DFT results

formula & symmetry & theory & lowest zone-center optical phonon frequency (negative if imaginary) [1/cm] \\
\hline
rhombohedral ordered Sn0.25Ge0.75 & R-3m & GFN1-xTB (tight binding) & 30.54 \\